Calculated properties

r2SCAN+rVV10 gives a single Mo adatom on TiN(111), with a full layer of O in the places of the next N, and H on one O in three (unreacted with the surface) (remark: this method missed its lab check; rests on an intact structure that is metastable against reacting with the surface; an idealized termination) an energy required to remove the adatom from the surface to vacuum as a free atom of 1.26 eV.
r2SCAN+rVV10 predicts that a single Ni adatom on Si(111), with one H on each top Si atom (including any reaction with the surface) (remark: this method missed its lab check; an atom lies within the surface; it reacts with the surface, and a lower structure may well be missing) has an energy required to remove the adatom from the surface to vacuum as a free atom of 3.97 eV.